Simulation summary

tetragonal NiPtCo6Fe6 [P4mm] by PET-OMat-S (machine-learned potential) => Voigt–Reuss–Hill shear modulus 62.57 GPa, E_Hill 167.6 GPa, elastic stiffness coefficient c11 209.9 GPa, elastic stiffness coefficient c12 152.1 GPa, elastic stiffness coefficient c13 159.6 GPa, elastic stiffness coefficient c33 198.5 GPa
TaW3S8 [Cm], -1% biaxial strain in the (100) plane by DFT-LDA (remark: doubtful) => D(E) averaged from about 0.4 eV below to about 0.4 eV above E_F 0.228 states/eV per atom
wurtzite BeSe [P63mc] by r2SCAN meta-GGA => Voigt–Reuss–Hill shear modulus 55.60 GPa, E_Hill 135.4 GPa, elastic stiffness coefficient c11 160.0 GPa, elastic stiffness coefficient c12 46.97 GPa, elastic stiffness coefficient c13 30.19 GPa
gallium(III) nitride (GaN), +1.5% biaxial strain in the (11-20) plane by GW (G₀W₀@PBE) => calculated band gap 2.82 eV [experiment: unstrained GaN (2H, P63mc): band gap = 3.39 eV (direct)]